Calculated properties

We ran DFT-r2SCAN on WB2O6 [P2/c] and found that its shear modulus of elasticity is 32 GPa and its Young's modulus (Y) is 75 GPa.